{"formula": "gamma-GaSe", "sg": "R3m", "case": "sheet, 3 layers", "xc": "GGA-PBE", "ionization potential [eV]": 5.3, "experiment": "GaSe (phase not stated): ionisation energy = 5.4 eV"}
{"formula": "SnSiC2", "sg": "P63mc, #186", "case": "Bi_Sn defect, 25% Bi-doped", "xc": "GGA-PBE", "net magnetic moment of the simulation cell (spin only) [Bohr magnetons]": 1, "largest atomic spin magnetic moment [Bohr magnetons]": 0.372}
{"formula": "Ti4Ge2Ni5Si", "sg": "C2", "xc": "MACE-MPA-0 (machine-learned potential)", "average volume per atom [A^3/atom]": 14}
{"formula": "Mg5ZnO6", "sg": "Cm", "case": "neutral Mg vacancy (site 5 of 5), 36-atom cell", "xc": "r²SCAN", "calculated widest DOS gap near the Fermi level EF [eV]": 3.308, "calculated HOMO-LUMO gap [eV]": 0.000}